When C_O close to the interface of the a-SiO2/a-InGaZnO4 heterostructure, model no. 2 (2.0 Å from interface 1 on the amorphous InGaZnO4 side) is calculated with HISS (remark: one site in one model; a metastable level in HSE06; the glass itself may hold the carrier; a nearby site is lower; a lower state of another sort isn't counted; includes a wider rearrangement of the stack; an unsure charge correction; the same calculation in HSE06 missed its lab check), the transition level above valence band of amorphous InGaZnO4 (+3/+2) is 3.30 eV.